Calculated properties

Within r2SCAN, hexagonal ScIr2Al3 in P6/mmm is found to have a ρ0λ along c of 8.300 10⁻¹⁶ Ω m².